DFT results

a-InGaZnO (In:Ga:Zn = 10:1:1), In atom (bonded to 6 O; 2.14 Å from the defect) at an O vacancy (charge 0; the missing O was bonded to 3 In; nearest metals In at 2.1 Å, In at 2.2 Å, In at 2.8 Å, In at 3.6 Å and In at 3.6 Å) by HSE06 on r²SCAN geometries (remark: such values missed their lab check, which had only other elements; a learned potential made the glass; it may ionize in a larger cell; includes a lasting rearrangement of the glass) => QCC C_Q for In-115 -271 MHz
a-InZnO (In:Zn = 5:1), In atom (bonded to 6 O; 3.40 Å from the defect) at interstitial H (charge -1; as H on metal; nearest metals In at 1.9 Å, In at 2.0 Å, In at 2.8 Å, Zn at 3.0 Å and In at 3.2 Å) by r²SCAN (remark: such values missed their lab check, which had only other elements; a learned potential made the glass; usually not the lowest form at this charge; includes a lasting rearrangement of the glass; the sign means little, as η is near 1) => QCC C_Q for In-115 198 MHz, EFG asymmetry parameter η 1
a-InZnO (In:Zn = 2:1), In atom (bonded to 5 O; 3.33 Å from the defect) at an O vacancy (charge +2; the missing O was bonded to 3 In; nearest metals In at 2.0 Å, In at 2.3 Å, Zn at 3.3 Å, In at 3.3 Å and In at 3.6 Å) by LAK on r²SCAN geometries (remark: such values missed their lab check, which had only other elements; a learned potential made the glass; the structure isn't a minimum in HSE06; includes a lasting rearrangement of the glass) => QCC C_Q for In-115 -203 MHz
a-InGaZnO (In:Ga:Zn = 1:1:2), In atom (bonded to 5 O; 3.07 Å from the defect) at interstitial H (charge -1; as a hydroxyl; nearest metals Ga at 2.3 Å, Zn at 2.4 Å, In at 3.0 Å, Ga at 3.1 Å and In at 3.1 Å) by LAK on r²SCAN geometries (remark: such values missed their lab check, which had only other elements; a learned potential made the glass; it may ionize in a larger cell; metals trap two of the electrons, and in HSE06 such forms are almost never as stable as charge +1) => QCC C_Q for In-115 -220 MHz
In2O3 (amorphous), In atom (bonded to 5 O; 2.48 Å from the defect) at an O vacancy holding one H (charge +1; as H on metal; the missing O was bonded to 4 In; nearest metals In at 2.1 Å, In at 2.1 Å, In at 2.4 Å, In at 2.5 Å and In at 3.5 Å) by HSE06 on r²SCAN geometries (remark: such values missed their lab check, which had only other elements; a learned potential made the glass; the sign means little, as η is near 1) => QCC C_Q for In-115 -175 MHz
a-InGaZnO (In:Ga:Zn = 3:1:1), In atom (bonded to 6 O; 3.66 Å from the defect) at an O vacancy (charge 0; the missing O was bonded to 2 In and 1 Ga; nearest metals In at 1.4 Å, Ga at 1.8 Å, In at 2.9 Å, In at 3.3 Å and Zn at 3.5 Å) by HSE06 on r²SCAN geometries (remark: such values missed their lab check, which had only other elements; a learned potential made the glass; includes a lasting rearrangement of the glass) => QCC C_Q for In-115 -169 MHz
a-InGaZnO (In:Ga:Zn = 4:1:1), In atom (bonded to 5 O and 1 H; to 5 O without the defect; 2.09 Å from the defect) at interstitial H (charge -1; as H on metal; nearest metals In at 1.8 Å, In at 2.1 Å, Zn at 3.0 Å, In at 3.1 Å and In at 3.4 Å) by LAK on r²SCAN geometries (remark: such values missed their lab check, which had only other elements; a learned potential made the glass; usually not the lowest form at this charge) => QCC C_Q for In-115 -352 MHz
a-InGaZnO (In:Ga:Zn = 2:1:1), In atom (bonded to 6 O; 3.87 Å from the defect) at two interstitial H from a split H2 (charge 0; as one H on metal and a hydroxyl; the metals nearest to either H are In at 1.7 Å, Zn at 2.5 Å, Ga at 2.6 Å, In at 2.6 Å and Ga at 3.0 Å) by LAK on r²SCAN geometries (remark: such values missed their lab check, which had only other elements; a learned potential made the glass; the structure isn't a minimum in HSE06) => QCC C_Q for In-115 156 MHz
low-density amorphous InGaZnO4 (5.24 g/cm³), In atom (with a share of the trapped electrons; neighbours O at 2.14, 2.14, 2.14 and 2.61 Å; nearest metal In at 2.86 Å; 1.62 Å from the defect) at an O vacancy with one H 2.6 Å away (charge -1; as H on metal; the missing O was bonded to 2 In and 2 Zn; the metals nearest to the vacant site are In at 1.6 Å, In at 2.0 Å, Zn at 2.2 Å, Zn at 2.3 Å and Ga at 3.4 Å) by LAK on r²SCAN geometries (remark: such values missed their lab check, which had only other elements; a learned potential made the glass; metals trap two of the electrons, and in HSE06 such forms are almost never as stable as charge +1) => QCC C_Q for In-115 -350 MHz, EFG asymmetry parameter η 0.36
a-InGaZnO (In:Ga:Zn = 5:1:3), In atom (bonded to 6 O; 2.62 Å from the defect) at interstitial H (charge +1; as a hydroxyl; nearest metals Ga at 2.5 Å, In at 2.6 Å, In at 2.6 Å, In at 2.9 Å and In at 3.1 Å) by HSE06 on r²SCAN geometries (remark: such values missed their lab check, which had only other elements; a learned potential made the glass) => QCC C_Q for In-115 -186 MHz
a-InZnO (In:Zn = 1:1), In atom (bonded to 5 O at 2.05 to 2.58 Å), quenched structure 7, no defects by LAK on r²SCAN geometries (remark: such values missed their lab check, which had only other elements; a learned potential made the glass) => QCC C_Q for In-115 -156 MHz
a-InGaZnO (In:Ga:Zn = 3:1:2), In atom (neighbours O at 2.14, 2.23, 2.24, 2.24 and 2.42 Å; H at 1.81 Å; nearest metal Zn at 3.01 Å; 1.8 Å from the defect) at an O vacancy with one H 2.1 Å away (charge -1; as H on metal; the missing O was bonded to 3 In; the metals nearest to the vacant site are In at 1.8 Å, In at 2.1 Å, In at 2.5 Å, In at 3.7 Å and In at 3.7 Å) by r²SCAN (remark: such values missed their lab check, which had only other elements; a learned potential made the glass; the structure isn't a minimum in HSE06; it may ionize in a larger cell; metals trap two of the electrons, and in HSE06 such forms are almost never as stable as charge +1) => QCC C_Q for In-115 310 MHz, EFG asymmetry parameter η 0.52
a-InZnO (In:Zn = 1:2), In atom (bonded to 5 O; 3.59 Å from the defect) at an O vacancy holding two H (charge 0; as two H on metals; the missing O was bonded to 1 In and 3 Zn; nearest metals Zn at 1.9 Å, Zn at 2.0 Å, In at 2.1 Å, Zn at 2.7 Å and Zn at 2.9 Å) by LAK on r²SCAN geometries (remark: such values missed their lab check, which had only other elements; a learned potential made the glass) => QCC C_Q for In-115 193 MHz
a-InGaO (In:Ga = 1:2), In atom (bonded to 6 O; to 5 O without the defect; 3.69 Å from the defect) at an O vacancy holding two H (charge 0; as two H on metals; the missing O was bonded to 1 In and 2 Ga; nearest metals Ga at 2.0 Å, Ga at 2.2 Å, In at 2.3 Å, Ga at 2.8 Å and Ga at 3.5 Å) by HSE06 on r²SCAN geometries (remark: such values missed their lab check, which had only other elements; a learned potential made the glass) => QCC C_Q for In-115 301 MHz
a-InGaO (In:Ga = 3:1), In atom (bonded to 6 O at 2.18 to 2.36 Å), quenched structure 8, no defects by r²SCAN with semicore states (remark: such values missed their lab check, which had only other elements; a learned potential made the glass) => QCC C_Q for In-115 -142 MHz
a-InZnO (In:Zn = 1:3), In atom (bonded to 6 O at 2.10 to 2.37 Å), quenched structure 6, no defects by r²SCAN with semicore states (remark: such values missed their lab check, which had only other elements; a learned potential made the glass; the sign means little, as η is near 1) => QCC C_Q for In-115 253 MHz
amorphous In-Ga-Zn oxide (In:Ga:Zn = 2:3:1), In atom (bonded to 6 O at 2.20 to 2.34 Å), defect-free, quenched sample 7 by r²SCAN with semicore states (remark: such values missed their lab check, which had only other elements; a learned potential made the glass; the sign means little, as η is near 1) => QCC C_Q for In-115 -169 MHz
a-InGaZnO (In:Ga:Zn = 2:1:3), In atom (bonded to 5 O at 2.05 to 2.21 Å), quenched structure 7, no defects by LAK on r²SCAN geometries (remark: such values missed their lab check, which had only other elements; a learned potential made the glass) => QCC C_Q for In-115 102 MHz
amorphous In-Ga-Zn oxide (In:Ga:Zn = 1:2:1), In atom (bonded to 5 O; to 6 O without the defect; 2.63 Å from the defect) at an O vacancy (charge +2; the missing O was bonded to 1 In, 1 Ga and 2 Zn; nearest metals Ga at 2.5 Å, In at 2.6 Å, Zn at 2.6 Å, Zn at 3.4 Å and Ga at 3.5 Å) by HSE06 on r²SCAN geometries (remark: such values missed their lab check, which had only other elements; a learned potential made the glass) => QCC C_Q for In-115 183 MHz
a-InGaZnO (In:Ga:Zn = 2:1:2), In atom (bonded to 5 O; 3.74 Å from the defect) at interstitial H (charge -1; as a hydroxyl; nearest metals Zn at 2.4 Å, Zn at 2.5 Å, In at 2.7 Å, In at 2.9 Å and In at 3.0 Å) by LAK on r²SCAN geometries (remark: such values missed their lab check, which had only other elements; a learned potential made the glass; it may ionize in a larger cell; metals trap two of the electrons, and in HSE06 such forms are almost never as stable as charge +1; includes a lasting rearrangement of the glass) => QCC C_Q for In-115 246 MHz
a-InGaO (In:Ga = 2:1), In atom (with a share of the trapped electrons; neighbours O at 2.16, 2.18, 2.25, 2.39 and 2.46 Å; nearest metal In at 2.81 Å; 3.01 Å from the defect) at interstitial H (charge -1; as a hydroxyl; nearest metals Ga at 2.4 Å, In at 2.5 Å, In at 2.6 Å, In at 2.6 Å and In at 2.9 Å) by r²SCAN (remark: such values missed their lab check, which had only other elements; a learned potential made the glass; it may ionize in a larger cell; metals trap two of the electrons, and in HSE06 such forms are almost never as stable as charge +1) => QCC C_Q for In-115 -212 MHz, EFG asymmetry parameter η 0.73